Computed values

PBEsol + Boltzmann transport with a constant mean free path gives β-SrSi2 (space group I41/amd) (r2SCAN structure) (remark: not checked against measurements) a transverse orbital magnetoresistance ratio averaged over three axes for field times mean free path of 100 T nm of 2.5 %, a transverse orbital magnetoresistance ratio averaged over three axes for field times mean free path of 1000 T nm of 55 %, a longitudinal orbital magnetoresistance Δρ/ρ at Bℓ = 100 T nm, averaged over three axes of 1.3 % and a longitudinal orbital magnetoresistance Δρ/ρ at Bℓ = 1000 T nm, averaged over three axes of 21 %.
r²SCAN gives an O atom (neighbours Ga at 1.78 Å (which has 4 O), Ga at 1.89 Å (4 O), Ga at 1.91 Å (4 O); 2.06 Å from the defect) at an O vacancy (charge +1; the missing O was bonded to 3 Ga; nearest metals Ga at 1.7 Å, Ga at 1.7 Å, Ga at 2.5 Å, Ga at 3.1 Å and Ga at 3.1 Å) in amorphous Ga2O3 (remark: a learned potential made the glass; this form is never the stable one in HSE06) an atomic s spin population ρs in the PAW sphere of 0.007 electrons and a p-projected spin density integrated over the atomic PAW sphere of 0.048 electrons.
RPBE at r2SCAN's lattice predicts that Sc_Hf–Hᵢ in ordered Hf₀.₅Zr₀.₅O₂ (space group Pc) (polar orthorhombic phase, Hf and Zr in alternate (001) planes, charge +1, C1 symmetry, local vibrational mode: the 3rd highest of 3, a bend or wag of H across its bond to O) (remark: may lie within the host's longitudinal optical band) has a harmonic vibrational wavenumber of 809 1/cm.
r2SCAN+rVV10 predicts that an inhibitor layer of butanal (bound by butanal → C4H7O* + ½ H2) on W (110), bare (1.48 nm² cell, 0.7 molecules per nm²) has a surface work function of 4.43 eV.
B2GP-PLYP-D3(BJ)//ωB97X-D3(BJ) predicts that the gas-phase dissociative ionization e⁻ + nPr → C2H4⁺ + CH3 + 2 e⁻ (parent molecule: propyl radical) (remark: not checked against measurements) has a thermodynamic energy threshold E_thr at 0 K of 11.25 eV.
r2SCAN+rVV10 gives Al₀.₇₅Sc₀.₂₅N (wurtzite), In content 12.5% of cation sites (stress-free, one quasi-random Al30Sc12In6N48 cell, single domain) (remark: this method missed its lab check) a piezoelectric strain coefficient d33 of 13.7 pm/V, a piezoelectric strain coefficient d31 of -5.4 pm/V, a piezoelectric strain coefficient d15 of -3.3 pm/V and a d33,f with in-plane substrate clamping, along c of 8.27 pm/V.
ωB97X-D3(BJ) gives the gas-phase silylation MoH2Cp2 + SiH4 → MoH(SiH3)Cp2 + H2 a first reactant's reacting Mo–H bond length of 1.67 Å, a Mo-H Mayer BO (reacting bond, reactant 1) of 0.84, a first reactant's Hirshfeld charge on molybdenum of 0.35 e, a d(H–Si) of the reacting bond in the second reactant of 1.48 Å and a BO_Mayer(H–Si) of the reacting bond in reactant 2 of 0.96.
LAK predicts that the Ba-Cu-Sn compound BaCuSn₂ (space group Cmcm) (r2SCAN structure, axes c < a < b) has a G/A (ballistic) across (111) of 0.407 ×10¹⁵ S/m².